{"compound": "t-ZrO₂:Ho (P42/nmc) with 18.8% Ho on the cation sublattice and 4.69% charge-compensating V_O on the O sublattice", "system": "σ = 0, single SQS configuration, Zr₂₆Ho₆O₆₁", "method": "r²SCAN", "remark": "not checked against measurements; the tetragonal cell is distorted, and is tetragonal only on average; nearer to cubic than to tetragonal", "tr(ε∞)/3": 4.86}
{"compound": "the product complex of the gas-phase ligand exchange RhF6 + Zn(C2H5)2 → Rh(C2H5)F5 + Zn(C2H5)F", "system": "quartet", "method": "PBE0-D3(BJ)//ωB97X-D3(BJ)", "remark": "not checked against measurements", "H − H(separated reactants) at 298 K [kJ/mol]": -503.3}